First-principles data

ωB97M-V//ωB97X-D3(BJ) predicts that the gas-phase ion-pair formation e⁻ + InMe(iPr) → In(iPr)⁺ + CH3⁻ + e⁻ (remark: not checked against measurements) has a minimum energy thermochemically required for the reaction at 0 K of 7.76 eV.
ωB97M-V//ωB97X-D3(BJ) gives the formation of the Pt(CO)⁺/Br⁻ ion pair in electron collisions with free PtBr(CO) molecules (remark: not checked against measurements) a minimum energy thermochemically required for the reaction at 0 K of 8.39 eV.
PBE0-D3(BJ)//ωB97X-D3(BJ) gives the gas-phase dissociative electron attachment e⁻ + SbH2Et → SbH2⁻ + C2H5 (remark: not checked against measurements) a minimum energy thermochemically required for the reaction at 0 K of 0.90 eV.
B2GP-PLYP-D3(BJ)//ωB97X-D3(BJ) predicts that gas-phase ion-pair production with cation rearrangement (e⁻ + SiCl3(OSiH3) → SiCl3⁻ + SiH3O⁺ + e⁻) (remark: not checked against measurements) has a minimum energy thermochemically required for the reaction at 0 K of 9.08 eV.
PBE0-D3(BJ)//ωB97X-D3(BJ) gives the gas-phase dissociative electron attachment e⁻ + MeSO3H → SO2(OH) + CH3⁻ (parent molecule: methanesulfonic acid) (remark: not checked against measurements) a minimum energy thermochemically required for the reaction at 0 K of 3.28 eV.
PBE0-D3(BJ)//ωB97X-D3(BJ) gives the gas-phase dissociative ionization e⁻ + BF3(NHMe2) → BF3⁺ + HNMe2 + 2 e⁻ (remark: not checked against measurements) a minimum energy thermochemically required for the reaction at 0 K of 16.24 eV.
ωB97M-V//ωB97X-D3(BJ) gives the gas-phase dissociative electron attachment e⁻ + nHexNH2 → CH3CH2CH2CH2CH2CH2NH⁻ + H (parent molecule: hexylamine) (remark: not checked against measurements) a minimum energy thermochemically required for the reaction at 0 K of 3.52 eV.
PBE0-D3(BJ)//ωB97X-D3(BJ) predicts that the gas-phase ion-pair formation e⁻ + ZrF2(NMe2) → ZrF(NMe2)⁺ + F⁻ + e⁻ (remark: not checked against measurements) has a minimum energy thermochemically required for the reaction at 0 K of 9.72 eV.
B2GP-PLYP-D3(BJ)//ωB97X-D3(BJ) predicts that the gas-phase dissociative electron attachment e⁻ + Sb(NMe2)2 → Sb(NMe2) + NMe2⁻ (remark: not checked against measurements; a ground state's spin is unsure) has a minimum energy thermochemically required for the reaction at 0 K of 1.62 eV.
r2SCAN-D4//ωB97X-D3(BJ) predicts that the gas-phase dissociative ionization e⁻ + SiCl3(OMe) → SiCl3⁺ + OCH3 + 2 e⁻ (remark: not checked against measurements) has a minimum energy thermochemically required for the reaction at 0 K of 12.64 eV.
ωB97M-V//ωB97X-D3(BJ) predicts that the gas-phase dissociative electron attachment e⁻ + SiMe2(iPr) → SiMe(iPr)⁻ + CH3 (remark: not checked against measurements) has a minimum energy thermochemically required for the reaction at 0 K of 2.14 eV.
PBE0-D3(BJ)//ωB97X-D3(BJ) gives O⁻ production by DEA to gas-phase TaOBr with TaBr as the neutral fragment (remark: not checked against measurements; a ground state's spin is unsure) a minimum energy thermochemically required for the reaction at 0 K of 6.66 eV.
ωB97M-V//ωB97X-D3(BJ) predicts that the gas-phase dissociative ionization e⁻ + CFBr3 → CBr3 + F⁺ + 2 e⁻ has a minimum energy thermochemically required for the reaction at 0 K of 21.92 eV.
ωB97M-V//ωB97X-D3(BJ) gives the gas-phase dissociative ionization e⁻ + B(CO) → B + CO⁺ + 2 e⁻ (remark: not checked against measurements; unsure, as CCSD(T) disagrees) a minimum energy thermochemically required for the reaction at 0 K of 15.15 eV.
PBE0-D3(BJ)//ωB97X-D3(BJ) predicts that the gas-phase dissociative ionization e⁻ + Ga(allyl)Me2 → GaMe2⁺ + allyl + 2 e⁻ (remark: not checked against measurements) has a minimum energy thermochemically required for the reaction at 0 K of 8.35 eV.
r2SCAN-D4//ωB97X-D3(BJ) predicts that the gas-phase electron-impact dissociative ionization HfH2F + e⁻ → F⁺ + HfH2 + 2e⁻ (remark: not checked against measurements; a structure keeps a stray imaginary mode) has a minimum energy thermochemically required for the reaction at 0 K of 24.71 eV.
PBE0-D3(BJ)//ωB97X-D3(BJ) gives the gas-phase electron-impact dissociative ionization ZnFBr + e⁻ → Br⁺ + ZnF + 2e⁻ (remark: not checked against measurements) a minimum energy thermochemically required for the reaction at 0 K of 15.56 eV.
CCSD(T)//ωB97X-D3(BJ) predicts that the gas-phase dissociative electron attachment e⁻ + SeOBr → SeBr + O⁻ (remark: not checked against measurements) has a minimum energy thermochemically required for the reaction at 0 K of 2.43 eV.
CCSD(T)//ωB97X-D3(BJ) gives the gas-phase dissociative ionization e⁻ + SiMe2Br2 → SiMeBr2⁺ + CH3 + 2 e⁻ (remark: not checked against measurements) a minimum energy thermochemically required for the reaction at 0 K of 11.05 eV.
r2SCAN-D4//ωB97X-D3(BJ) gives dissociative electron ionisation of isolated Co(OH) (products: Co⁺, OH, 2 e⁻) (remark: not checked against measurements) a minimum energy thermochemically required for the reaction at 0 K of 11.57 eV.
r2SCAN-D4//ωB97X-D3(BJ) predicts that the gas-phase dissociative electron attachment e⁻ + ZnMe(NMe2) → Zn(NMe2) + CH3⁻ (remark: not checked against measurements) has a minimum energy thermochemically required for the reaction at 0 K of 3.14 eV.
ωB97M-V//ωB97X-D3(BJ) predicts that the gas-phase ion-pair formation e⁻ + ZnMe(NEtMe) → ZnMe⁻ + NEtMe⁺ (rearranged) + e⁻ (remark: not checked against measurements) has a minimum energy thermochemically required for the reaction at 0 K of 7.38 eV.
r2SCAN-D4//ωB97X-D3(BJ) predicts that the gas-phase dissociative ionization e⁻ + HfCl3(OiPr) → HfCl3 + OiPr⁺ (rearranged) + 2 e⁻ (remark: not checked against measurements) has a minimum energy thermochemically required for the reaction at 0 K of 10.98 eV.
PBE0-D3(BJ)//ωB97X-D3(BJ) predicts that the gas-phase dissociative ionization e⁻ + GaHEt → GaH⁺ + C2H5 + 2 e⁻ (remark: not checked against measurements) has a minimum energy thermochemically required for the reaction at 0 K of 9.66 eV.
PBE0-D3(BJ)//ωB97X-D3(BJ) gives the gas-phase dissociative ionization e⁻ + Ti(MeCp)I3 → Ti(MeCp)I2 + I⁺ + 2 e⁻ (remark: not checked against measurements; includes a large, rough spin-orbit shift) a minimum energy thermochemically required for the reaction at 0 K of 12.63 eV.
CCSD(T)//ωB97X-D3(BJ) gives Br⁻ production by DEA to gas-phase CF2Br with CF2 as the neutral fragment (remark: not checked against measurements) a minimum energy thermochemically required for the reaction at 0 K of -1.95 eV.
ωB97M-V//ωB97X-D3(BJ) gives the gas-phase dissociative electron attachment e⁻ + ZnEt(OSiH3) → ZnEt + SiH3O⁻ (remark: not checked against measurements) a minimum energy thermochemically required for the reaction at 0 K of 1.44 eV.
r2SCAN-D4//ωB97X-D3(BJ) gives the gas-phase dissociative electron attachment e⁻ + RuO2H2 → RuO2H + H⁻ (remark: not checked against measurements) a minimum energy thermochemically required for the reaction at 0 K of 2.34 eV.
ωB97M-V//ωB97X-D3(BJ) predicts that the gas-phase dissociative electron attachment e⁻ + SiCpH2 → SiH2 + Cp⁻ (remark: not checked against measurements) has a minimum energy thermochemically required for the reaction at 0 K of 0.11 eV.
CCSD(T)//ωB97X-D3(BJ) gives O⁻ production by DEA to gas-phase CrO2F2 with CrOF2 as the neutral fragment (remark: not checked against measurements; some of this molecule's thresholds have a large triples correction) a minimum energy thermochemically required for the reaction at 0 K of 3.08 eV.
ωB97M-V//ωB97X-D3(BJ) gives the gas-phase dissociative ionization e⁻ + ZrEtCl2 → ZrCl2 + C2H5⁺ + 2 e⁻ (remark: not checked against measurements) a minimum energy thermochemically required for the reaction at 0 K of 11.00 eV.
PBE0-D3(BJ)//ωB97X-D3(BJ) gives the gas-phase electron-impact dissociative ionization GaF(OH) + e⁻ → F⁺ + Ga(OH) + 2e⁻ (remark: not checked against measurements) a minimum energy thermochemically required for the reaction at 0 K of 20.61 eV.